Calculated properties

Al2O2(CO3) (P-1) | HSE06+D3 | total magnetic moment per atom: 0.00 μ_B/atom
CaVO$_3$ (calcium vanadium oxide) (P2$_1$/c, no. 14) | r2SCAN+U | total magnetic moment per atom: 0.20 μ_B/atom